First-principles data

[CHGNet 0.3.0 (machine-learned potential)] Pd3AuW2 in #25, +2.4% axial strain along [001] at fixed cross-section: frequency of the lowest Γ-point optical mode (negative values denote imaginary frequencies) = 32.99 cm^-1
[r2SCAN+D3(BJ)] BiScO3 in #12: static dielectric constant κ = 25.6